DFT results

r2SCAN+rVV10 gives TaPO₂N₂ (Cc) a calculated lowest direct bandgap of 2.32 eV.

HSE06 gives CsH (cesium hydride) (P6₃/mmc) a calculated lowest direct bandgap of 3.99 eV. Experiment gives CsH (Fm-3m) a band gap of 4.4 eV (at zero pressure).

HSE06 predicts that NaCu₂P (R3̄m) has a calculated lowest direct bandgap of 1.44 eV, a density of 3.30 g/cm3 and an energy above the convex hull of competing phases of 65 meV atom⁻¹.

r2SCAN+D4 gives (PH₄)(HF₂) (P4̄2₁m) a calculated lowest direct bandgap of 7.29 eV.

r2SCAN+U predicts that Ni3IrO6 (R-3) has a calculated lowest direct bandgap of 0.46 eV.

HSE06 gives WO3 (P-62m) a calculated lowest direct bandgap of 3.93 eV. In the lab, WO3 (P21/c) shows a smallest direct gap of 3.5 eV (direct optical gap, photoelectrochemical).

HSE06 predicts that TlAgCdSe₂ (P2/m) has a calculated lowest direct bandgap of 0.94 eV.

PBE0 predicts that Li2SiF6 (P312) has a calculated lowest direct bandgap of 11.74 eV, a density of 2.88 g/cm3 and an energy above the convex hull of competing phases of 23 meV atom⁻¹. As measured, Li2SiF6 (trigonal, P321) has a density of 2.914 g/cm³ (X-ray density).

HSE06 gives SrZrO3 (Pnma) a calculated lowest direct bandgap of 5.34 eV.

HSE06 gives RbSi₃As₃ (P2/m) a calculated lowest direct bandgap of 1.98 eV.

r2SCAN predicts that GdHfTeI₅ (P2/m) has a calculated lowest direct bandgap of 0.99 eV.

HSE06 gives ordered Sr₀.₅Ca₀.₅H₂ (P2₁/m) a calculated lowest direct bandgap of 4.79 eV.

HSE06 predicts that Mg₃Hf₂Ta₂S₈ (Cm) has a calculated lowest direct bandgap of 1.02 eV.

HSE06 predicts that LiPbCu₂F₇ (Cc) has a calculated lowest direct bandgap of 4.55 eV and a density of 5.23 g/cm3.

HSE06 predicts that PaO2F (Cmcm) has a calculated lowest direct bandgap of 4.79 eV.

HSE06 predicts that Tl₂Mg₃Se₄ (Ibam) has a calculated lowest direct bandgap of 2.87 eV.